Formula  Symmetry  Case  Theory  Ionization potential (semilocal DFT) [eV]  Semilocal EA [eV]
ordered ZnSe0.5S0.5  P-4m2, No. 115  (112) slab  r2SCAN  6.08  3.91